First-principles data

## h-BN (P63/mmc), C on B's site next to C on N's site, at the measured lattice, charge -1, spin 1/2, about C2v symmetry, nucleus: B with 3 N at 1.44 to 1.45 Å, 2.49 Å from the atom with the most spin, mean of 2 alike
HSE06 hybrid DFT results
quadrupole coupling eQVzz/h of ¹¹B: 3.42 MHz
field-gradient asymmetry η: 0.05
net spin on the atom (in its Voronoi cell): 0.037 electrons
net s spin on the atom (in its PAW sphere): 0.002 electrons
net p spin on the atom (in its PAW sphere): 0.021 electrons